α-quartz SiO2(10-10) with 7.6 × 10¹⁴ vicinal silanols cm⁻², etch step (*O)2SiF2 + Cl2(g) → (*O)SiClF2 + *OCl (Cl2 breaking the Si-O back bond; once the site has reacted with 1 HF), 1.31 nm² cell / r²SCAN+rVV10 (remark: charges from the smooth valence density) / Bader charge of the reacting O atom at the transition state: -1.14 e / Bader charge of the reacting Si atom at the transition state: 3.20 e